Computed values

With r2SCAN, we obtain for TaPdAu2 intermetallic (space group P21/m) a mean Bader basin volume (Ta) of 14.0 Å³, a mean Bader basin volume (Pd) of 16.2 Å³ and a mean Bader basin volume (Au) of 18.6 Å³. Calculations on barium calcium silicide (BaCa2Si2) (space group P21/m) with r2SCAN yield a mean Bader basin volume (Ba) of 31.9 Å³, a mean Bader basin volume (Ca) of 16.1 Å³ and a mean Bader basin volume (Si) of 43.3 Å³. With r2SCAN, we obtain for LaRh2Ga2 intermetallic (space group I4/mmm) a mean Bader basin volume (La) of 21.6 Å³, a mean Bader basin volume (Rh) of 20.3 Å³ and a mean Bader basin volume (Ga) of 16.0 Å³. Calculations on titanium platinum aluminum antimonide (Ti2Pt2AlSb) (space group I-42d) with r2SCAN yield a mean Bader basin volume (Ti) of 10.8 Å³, a mean Bader basin volume (Pt) of 30.0 Å³, a mean Bader basin volume (Al) of 7.7 Å³ and a mean Bader basin volume (Sb) of 23.6 Å³. With r2SCAN, we obtain for YMg3Pd2 intermetallic (space group P6/mmm) a mean Bader basin volume (Y) of 20.2 Å³, a mean Bader basin volume (Mg) of 8.2 Å³ and a mean Bader basin volume (Pd) of 37.4 Å³. Calculations on C2H6AlF4N5 (space group Fdd2) with r2SCAN+rVV10 yield a mean Bader basin volume (Al) of 3.0 Å³, a mean Bader basin volume (C) of 4.7 Å³, a mean Bader basin volume (N) of 15.4 Å³, a mean Bader basin volume (H) of 2.6 Å³ and a mean Bader basin volume (F) of 14.7 Å³. With r2SCAN, we obtain for K3Hg11 intermetallic (space group Immm) a mean Bader basin volume (K) of 22.1 Å³ and a mean Bader basin volume (Hg) of 31.5 Å³. Calculations on BaCu2SnS4 (space group C2) with r2SCAN yield a mean Bader basin volume (Ba) of 27.2 Å³, a mean Bader basin volume (Cu) of 16.8 Å³, a mean Bader basin volume (Sn) of 17.8 Å³ and a mean Bader basin volume (S) of 28.6 Å³. Calculations on SrTe3S6 (space group Cmc21) with r2SCAN+rVV10 yield a mean Bader basin volume (Sr) of 19.9 Å³, a mean Bader basin volume (Te) of 23.2 Å³ and a mean Bader basin volume (S) of 28.7 Å³. Calculations on magnesium manganese niobium oxide (Mg30MnNbO32) (space group P4/mmm) with r2SCAN+U yield a mean Bader basin volume (Mg) of 4.5 Å³, a mean Bader basin volume (Mn) of 9.0 Å³, a mean Bader basin volume (Nb) of 13.7 Å³ and a mean Bader basin volume (O) of 14.0 Å³. Calculations on calcium rhodium antimonide (CaRh2Sb2) (space group C2/m) with r2SCAN yield a mean Bader basin volume (Ca) of 14.9 Å³, a mean Bader basin volume (Rh) of 22.4 Å³ and a mean Bader basin volume (Sb) of 25.2 Å³. Calculations on cesium sodium iridium fluoride (Cs2NaIrF6) (space group Fm-3m) with r2SCAN yield a mean Bader basin volume (Cs) of 30.5 Å³, a mean Bader basin volume (Na) of 8.4 Å³, a mean Bader basin volume (Ir) of 13.5 Å³ and a mean Bader basin volume (F) of 14.1 Å³. Calculations on BaI2·2H2O (space group C2/c) with r2SCAN yield a mean Bader basin volume (Ba) of 27.0 Å³, a mean Bader basin volume (O) of 17.3 Å³, a mean Bader basin volume (H) of 2.5 Å³ and a mean Bader basin volume (I) of 49.1 Å³. With r2SCAN, we obtain for Sc5Sb2As2 (space group Cmce) a mean Bader basin volume (Sc) of 12.3 Å³, a mean Bader basin volume (Sb) of 38.8 Å³ and a mean Bader basin volume (As) of 29.1 Å³. With r2SCAN, we obtain for Ta2AuZn intermetallic (space group P4mm) a mean Bader basin volume (Ta) of 17.0 Å³, a mean Bader basin volume (Au) of 19.3 Å³ and a mean Bader basin volume (Zn) of 13.7 Å³. Calculations on Zr3Cu intermetallic (space group P4/mmm) with r2SCAN yield a mean Bader basin volume (Zr) of 20.4 Å³ and a mean Bader basin volume (Cu) of 19.7 Å³. Calculations on Y2BaSi2O7F2 (space group P-1) with r2SCAN yield a mean Bader basin volume (Ba) of 23.3 Å³, a mean Bader basin volume (Y) of 12.2 Å³, a mean Bader basin volume (Si) of 2.8 Å³, a mean Bader basin volume (O) of 14.9 Å³ and a mean Bader basin volume (F) of 14.6 Å³. With r2SCAN, we obtain for MgPd5As2 (space group C2/m) a mean Bader basin volume (Mg) of 5.5 Å³, a mean Bader basin volume (Pd) of 17.5 Å³ and a mean Bader basin volume (As) of 16.5 Å³. Calculations on ordered YAu2Ga1.5Al0.5 (space group P-4m2) with r2SCAN yield a mean Bader basin volume (Y) of 16.6 Å³, a mean Bader basin volume (Au) of 26.8 Å³, a mean Bader basin volume (Ga) of 15.5 Å³ and a mean Bader basin volume (Al) of 8.5 Å³. With r2SCAN+rVV10, we obtain for InLiTeSe (space group I212121) a mean Bader basin volume (Li) of 3.9 Å³, a mean Bader basin volume (In) of 22.7 Å³, a mean Bader basin volume (Te) of 48.5 Å³ and a mean Bader basin volume (Se) of 41.2 Å³. With r2SCAN, we obtain for ScPd intermetallic (space group Cmcm) a mean Bader basin volume (Sc) of 11.4 Å³ and a mean Bader basin volume (Pd) of 25.8 Å³. Calculations on yttrium palladium platinum germanide (Y2PdPt3Ge4) (space group P-4m2) with r2SCAN yield a mean Bader basin volume (Y) of 15.8 Å³, a mean Bader basin volume (Pd) of 19.1 Å³, a mean Bader basin volume (Pt) of 23.6 Å³ and a mean Bader basin volume (Ge) of 15.6 Å³. With r2SCAN, we obtain for TiVMoRh intermetallic (space group P4mm) a mean Bader basin volume (Ti) of 9.7 Å³, a mean Bader basin volume (V) of 10.5 Å³, a mean Bader basin volume (Mo) of 18.3 Å³ and a mean Bader basin volume (Rh) of 19.7 Å³. With r2SCAN+rVV10, we obtain for rubidium yttrium neptunium selenide (Rb4YNp3Se8) (space group R-3m) a mean Bader basin volume (Rb) of 28.5 Å³, a mean Bader basin volume (Y) of 15.7 Å³, a mean Bader basin volume (Np) of 22.5 Å³ and a mean Bader basin volume (Se) of 38.6 Å³. With r2SCAN, we obtain for Fe3Sr2O3Se2 (space group Pbam) a mean Bader basin volume (Sr) of 16.4 Å³, a mean Bader basin volume (Fe) of 10.7 Å³, a mean Bader basin volume (O) of 13.0 Å³ and a mean Bader basin volume (Se) of 27.1 Å³. With r2SCAN, we obtain for W2RhIr9 intermetallic (space group P4/mmm) a mean Bader basin volume (W) of 11.8 Å³, a mean Bader basin volume (Rh) of 13.2 Å³ and a mean Bader basin volume (Ir) of 15.1 Å³. With r2SCAN+rVV10, we obtain for thallium bismuth zirconium telluride (Tl3Bi3ZrTe8) (space group R-3m) a mean Bader basin volume (Tl) of 31.5 Å³, a mean Bader basin volume (Bi) of 26.6 Å³, a mean Bader basin volume (Zr) of 15.8 Å³ and a mean Bader basin volume (Te) of 42.2 Å³. Calculations on cobalt zinc germanide (CoZnGe) (space group P4/nmm) with r2SCAN yield a mean Bader basin volume (Co) of 11.6 Å³, a mean Bader basin volume (Zn) of 12.8 Å³ and a mean Bader basin volume (Ge) of 16.8 Å³. Calculations on indium neptunium vanadium chloride (InNpVCl6) (space group P-31c) with r2SCAN+U yield a mean Bader basin volume (In) of 33.1 Å³, a mean Bader basin volume (Np) of 21.6 Å³, a mean Bader basin volume (V) of 11.5 Å³ and a mean Bader basin volume (Cl) of 33.6 Å³. With r2SCAN, we obtain for Fe3Co7 intermetallic (space group C2/m) a mean Bader basin volume (Fe) of 10.8 Å³ and a mean Bader basin volume (Co) of 11.4 Å³. Calculations on PaHg3Se2F6 (space group C2/m) with r2SCAN+rVV10 yield a mean Bader basin volume (Hg) of 26.9 Å³, a mean Bader basin volume (Pa) of 14.8 Å³, a mean Bader basin volume (Se) of 26.8 Å³ and a mean Bader basin volume (F) of 13.7 Å³. Calculations on Ag3O6Se (space group Cmc21) with r2SCAN yield a mean Bader basin volume (Ag) of 16.7 Å³, a mean Bader basin volume (Se) of 8.3 Å³ and a mean Bader basin volume (O) of 13.8 Å³.